{"formula": "OH-terminated α-cristobalite SiO2(101) with 4.9 single Si-OH groups per nm²", "case": "band of the antisymmetric Si-O stretch of O bonded to two Si (one mode per cell) at the reacting site after the step O-H* + SiMe2(NMe2)2 → O-SiMe(NMe2)2* + CH4, cell area 1.6 nm²", "xc": "r2SCAN+rVV10", "remark": "the product may have lower forms", "avg. bond length (stretching bonds) [Å]": 1.617, "axial component of the bond's Cartesian interatomic force constant [eV/Å²]": 26.4, "portion of the band attributable to the stated motion [%]": 77}
{"formula": "monoclinic HfO2", "sg": "P21/c", "case": "interstitial Ir, charge 0, spin 1/2, about C1 symmetry, nucleus: O with 3 Hf at 2.13 to 2.22 Å and 1 Ir at 2.15 Å, 2.15 Å from the atom with the most spin", "xc": "HSE06 hybrid DFT", "remark": "this charge is never the stable one", "isotropic ¹⁷O hyperfine constant A_iso [MHz]": -46.4, "uniaxial hyperfine constant b of the oxygen-17 nucleus (A∥ = a + 2b) [MHz]": -21.7, "oxygen-17 quadrupole coupling constant (QCC) [MHz]": -3.64, "EFG asymmetry parameter η": 0.46, "local spin population from Voronoi analysis [electrons]": 0.127, "l = 0 projected spin population in the atom's PAW sphere [electrons]": 0.006}